| crystal | space group | system | theory | result |
|---|---|---|---|---|
| Si4C3Ge | P-43m | B substituting for C, 1 in 12 | GGA-PBE | lattice constant a 4.712 Å; mean distance from the doped site to its 4 nearest neighbours 2.073 Å; change in volume per atom 0.839 % |
| Mo2S3Se | P3m1 | - | PBE+D3(BJ) | lattice constant a 3.179 Å; lattice constant c 12.22 Å |